First-principles data

formula, symmetry, system, method, remark, energy of formation [eV]
Mo3VS4Te4, No. 44, "neutral S vacancy (Vac_S) (next to 3 Mo), 24-atom cell, chemical potentials of the pure elements", PET-OMat-S (machine-learned potential), doubtful: it includes the strain energy of another functional's geometry, 3.46
Y2Pt2Pd4B, No. 139, "neutral H at an interstitial site (H_i), 36-atom cell, chemical potentials of the pure elements", HSE, doubtful: it includes the strain energy of another functional's geometry, 0.79
BaIrRhO6, P312, "neutral Li interstitial, 27-atom cell, from the pure elements", GGA-PBEsol, -, -2.27
V5Cr, No. 65, "neutral vanadium vacancy (Vac_V) (site 1 of 3), 24-atom supercell, Cr-rich conditions", LDA, doubtful: it includes the strain energy of another functional's geometry, 3.80
Ge6S3SeTe2, P1, "neutral Se-on-Te antisite (site 1 of 2), 24-atom cell, from the pure elements", MS0, doubtful: it includes the strain energy of another functional's geometry, -0.30
Ba3Pt7Cu2, No. 166, "neutral Ba vacancy (V_Ba) (20-fold site), 36-atom cell, chemical potentials of the pure elements", r²SCAN, -, 3.76
Sc4RuZn, No. 123, "neutral Zn antisite on the Ru site (Zn_Ru), 24-atom cell, chemical potentials of the pure elements", r²SCAN, -, 0.76
YRuIn3, No. 221, "neutral In interstitial (In_i), 30-atom cell, chemical potentials of the pure elements", HSE, doubtful: it includes the strain energy of another functional's geometry, 2.92
SnGe2Si4, No. 44, "neutral Ge antisite on the Sn site (Ge_Sn) (next to 2 Ge and 2 Si), 28-atom cell, chemical potentials of the pure elements", HSE, doubtful: it includes the strain energy of another functional's geometry, -0.34
Y3Sc4N7, No. 166, "neutral Y vacancy (V_Y) (site 2 of 2), 42-atom cell, chemical potentials of the pure elements", GGA-PBEsol, doubtful: it relaxed to a cell whose proportions differ from the given one's by over 8%, 8.83
Nb2Ru3Sn2, R3m, "neutral Ru interstitial, 28-atom cell, from the pure elements", HSE, doubtful: it includes the strain energy of another functional's geometry, 0.64
ScRhIn5, No. 123, "neutral Rh vacancy (V_Rh), 28-atom cell, chemical potentials of the pure elements", HSE, doubtful: it includes the strain energy of another functional's geometry, 2.15
MgAuIn, No. 189, "neutral H at an interstitial site (H_i), 27-atom cell, chemical potentials of the pure elements", GGA-PBEsol, -, 0.46
K6MnTe4, No. 186, "neutral Mn antisite on the Te site (Mn_Te) (7-fold site), 44-atom cell, chemical potentials of the pure elements", HSE, doubtful: it includes the strain energy of another functional's geometry, 6.12
Sc4IrAg3, No. 166, "neutral Ag vacancy (V_Ag) (next to 3 Ag, 3 Ir and 8 Sc), 32-atom cell, chemical potentials of the pure elements", LAK, doubtful: it includes the strain energy of another functional's geometry, 0.35
TiPd9Al2, No. 123, "neutral Pd vacancy (V_Pd) (site 2 of 4), 48-atom cell, chemical potentials of the pure elements", GGA-PBEsol, -, 1.63
Mg3AgIn12, No. 123, "neutral Ag antisite on the Mg site (Ag_Mg) (site 2 of 2), 32-atom cell, chemical potentials of the pure elements", GAM, doubtful: it includes the strain energy of another functional's geometry, 0.06
Pb10S9Se, No. 12, "neutral S vacancy (V_S) (site 1 of 5), 40-atom cell, chemical potentials of the pure elements", GGA-PBEsol, -, 2.06
beta-LiSn, No. 141, "neutral Sn vacancy (V_Sn) (site 2 of 2), 24-atom supercell, Li-rich conditions", AM05, doubtful: it includes the strain energy of another functional's geometry, 0.25
KNaTeBr6, No. 149, "neutral Ar at an interstitial site (Ar_i), 27-atom cell, chemical potentials of the pure elements", r²SCAN, -, 0.35
Na2RuF6, P-31m, "neutral Ru-on-Na antisite, 27-atom cell, from the pure elements", WC, doubtful: it includes the strain energy of another functional's geometry, 5.46
Y2In3Al3N8, No. 81, "neutral Y vacancy (V_Y) (site 2 of 2), 32-atom cell, chemical potentials of the pure elements", GGA-PBEsol, -, 8.86
Ta2Pt9In, No. 123, "neutral Ta antisite on the Pt site (Ta_Pt) (site 4 of 4), 24-atom cell, chemical potentials of the pure elements", optB88-vdW, doubtful: it includes the strain energy of another functional's geometry, 0.50
VW5Mo6, No. 71, "neutral Mo vacancy (Vac_Mo) (next to 1 V and 7 W), 24-atom cell, chemical potentials of the pure elements", GGA-PBEsol, -, 3.69
Ge2PtS2Te2, -, "neutral Ge-on-Pt antisite in a sheet, 35-atom cell, from the pure elements", r²SCAN+D3(BJ)-ATM, doubtful: it includes the strain energy of another functional's geometry, 2.05
Ba5SnS6, No. 12, "neutral Ba interstitial (Ba_i), 36-atom cell, chemical potentials of the pure elements", optB88-vdW, -, 0.21
Fr2NaAsBr6, No. 225, "neutral Fr vacancy (V_Fr), 40-atom cell, chemical potentials of the pure elements", GGA-PBEsol, -, 4.65
CrIrAl2, No. 225, "neutral Cr antisite on the Ir site (Cr_Ir), 32-atom cell, chemical potentials of the pure elements", TM, doubtful: it includes the strain energy of another functional's geometry, 1.80
CsSnFBr2, No. 2, "neutral Br interstitial (Br_i), 30-atom cell, chemical potentials of the pure elements", r²SCAN, -, 0.83
SiGe, Imm2, "neutral Ge vacancy (next to 2 Ge and 2 Si), 32-atom cell, Ge-rich", LDA, -, 2.85
Sr4NiO6, No. 167, "neutral Sr vacancy (V_Sr) (6-fold site), 44-atom cell, chemical potentials of the pure elements", HSE, doubtful: it includes the strain energy of another functional's geometry, 8.38
Cd2SeTe, No. 6, "neutral Cu at an interstitial site (Cu_i), 24-atom cell, chemical potentials of the pure elements", r²SCAN, -, 1.85